First-principles data

We ran r2SCAN+D3(BJ)-ATM on the La4Sn2O(100) surface in #139 (film 4.8 angstroms in thickness) and found that its surface energy γ is 0.9 J/m2.
When the (010) surface of BiTaO4 in Cm (7.9 Å film) is calculated with SCAN (remark: doubtful: it includes the strain energy of another functional's geometry), the surface energy γ is 0.6 J/m2.
When the (110) surface of ScTiO in P4/nmm (6.6 Å film) is calculated with DFT (PBEsol), the surface energy γ is 1.5 J/m2.
When the CoNi4(110) surface in #87 (film 7.8 angstroms in thickness) is calculated with DFT (r2SCAN), the surface energy γ is 2.7 J/m2.
When the (10-10) surface of MgLaIr2Ge2 in P-3m1 (11.2 Å film) is calculated with DFT (r2SCAN), the surface energy γ is 1.6 J/m2.
We ran hybrid DFT (HSE06) on the (010) surface of Y3Sc7 in C2/m (9.4 Å film) (remark: doubtful: it includes the strain energy of another functional's geometry) and found that its surface energy γ is 1.1 J/m2.
When the Pb5SSe2Te2(100) surface in #107 (film 9.3 angstroms in thickness) is calculated with DFT (PBEsol), the surface energy γ is 0.2 J/m2.
We ran hybrid DFT (HSE06) on the Hg3ZnTe4(11-20) surface in #160 (film 4.5 angstroms in thickness) (remark: doubtful: it includes the strain energy of another functional's geometry) and found that its surface energy γ is 0.1 J/m2.
When the BaMgAuAg(11-20) surface in #160 (film 7.1 angstroms in thickness) is calculated with DFT (r2SCAN), the surface energy γ is 0.7 J/m2.
We ran vdW-DF2 on the Pd5Se(010) surface in #12 (film 4.3 angstroms in thickness) (remark: doubtful: it includes the strain energy of another functional's geometry) and found that its surface energy γ is 0.6 J/m2.
We ran DFT (r2SCAN) on the La3Co3Bi(0001) surface in #176 (film 6.3 angstroms in thickness) and found that its surface energy γ is 1.1 J/m2.
We ran r2SCAN+D4 on the (100) surface of CuZn2Al in I4/mmm (5.6 Å film) and found that its surface energy γ is 1.4 J/m2.
We ran DFT (PBEsol) on the MoRu3Al2(110) surface in #123 (film 8.4 angstroms in thickness) and found that its surface energy γ is 2.7 J/m2.
We ran PET-OMat-S (machine-learned potential) on the (110) surface of Ir3Co4Pt in P4mm (3.7 Å film) and found that its surface energy γ is 2.5 J/m2.
When the (100) surface of Ca2Au2Zn in P4/mbm (7.3 Å film) is calculated with PBEsol+D3 (remark: doubtful: it includes the strain energy of another functional's geometry), the surface energy γ is 1.2 J/m2.
We ran hybrid DFT (HSE06) on the Ba2In2Bi2P(010) surface in #12 (film 4.3 angstroms in thickness) (remark: doubtful: it includes the strain energy of another functional's geometry) and found that its surface energy γ is 0.5 J/m2.
We ran MACE-MPA-0 (machine-learned potential) on the Rh5Cu(110) surface in #12 (film 10.2 angstroms in thickness) and found that its surface energy γ is 2.4 J/m2.
We ran DFT (r2SCAN) on the TaWGe2Si2(110) surface in #123 (film 6.9 angstroms in thickness) and found that its surface energy γ is 2.1 J/m2.
When the Ti2Ru3Sb2(11-20) surface in #160 (film 10.9 angstroms in thickness) is calculated with DFT (r2SCAN), the surface energy γ is 1.8 J/m2.
When the SrRuPF(100) surface in #129 (film 14.0 angstroms in thickness) is calculated with DFT (r2SCAN), the surface energy γ is 1.3 J/m2.
When the SnGeO4(100) surface in #109 (film 9.8 angstroms in thickness) is calculated with optB88-vdW, the surface energy γ is 1.1 J/m2.
We ran HSEsol on the (010) surface of MgIn2 in Cm (10.0 Å film) (remark: doubtful: it includes the strain energy of another functional's geometry) and found that its surface energy γ is 0.6 J/m2.
We ran PET-MAD-S 1.6 (machine-learned potential) on the Zr2TiZn3(101) surface in #123 (film 9.2 angstroms in thickness) and found that its surface energy γ is 2.1 J/m2.
When the KNaZnO2(001) surface in #15 (film 6.7 angstroms in thickness) is calculated with PET-OMat-S (machine-learned potential), the surface energy γ is 0.4 J/m2.
When the La5RuSn2(010) surface in #55 (film 18.7 angstroms in thickness) is calculated with r2SCAN+D3(BJ)+SOC (remark: doubtful: it includes the strain energy of another functional's geometry), the surface energy γ is 1.0 J/m2.
We ran r2SCAN+rVV10 on the MnPt3Cu(001) surface in #63 (film 7.7 angstroms in thickness) (remark: not the ground state; doubtful: it includes the strain energy of another functional's geometry) and found that its surface energy γ is 2.4 J/m2.
We ran DFT (r2SCAN) on the Sr2NiCu(11-20) surface in #160 (film 8.3 angstroms in thickness) and found that its surface energy γ is 0.7 J/m2.
We ran r2SCAN+D4 on the (100) surface of Na4LiI5 in Immm (4.4 Å film) and found that its surface energy γ is 0.2 J/m2.
We ran rev-vdW-DF2 on the (100) surface of Pd2SeS3 in P21 (11.5 Å film) and found that its surface energy γ is 0.7 J/m2.
We ran DFT (r2SCAN) on the (001) surface of Zr5Se4 in I4/m (3.6 Å film) and found that its surface energy γ is 1.2 J/m2.
When the Hf2NiSi2(010) surface in #12 (film 7.7 angstroms in thickness) is calculated with SevenNet-0 (machine-learned potential), the surface energy γ is 2.0 J/m2.
We ran DFT (PBEsol) on the (110) surface of VCo2Ga in Fm-3m (8.0 Å film) and found that its surface energy γ is 2.2 J/m2.